formula & case & theory & remark & lower limit of lg of the ratio of uptake rates, Mo(110) over hydroxylated Si$_3$N$_4$, at 250 °C & upper bound of log10 of the Mo(110)-to-hydroxylated-Si$_3$N$_4$ uptake-rate ratio at 250 °C \\
\hline
bare Mo(110) vs. β-Si$_3$N$_4$(0001), σ(OH) = 6.0 nm⁻², σ(NH) = 6.0 nm⁻² & initial uptake of MoCl5 after the inhibitor aniline (100 Pa; a layer with a one-molecule gap in each cell wherever it stays), precursor partial pressure 10 Pa & transition-state theory on r2SCAN+rVV10 (no better than guessing on published processes) & this method missed its lab check on sticking probabilities; first steps on ideal surfaces, not a film's selectivity; the limits are for a further step that takes 1 s or no time; the slab has a lower form; this approach missed its lab check on selectivity; uptake on Mo(110) may be too high; uptake on hydroxylated Si3N4 may be too high & 0.0 & 4.8 \\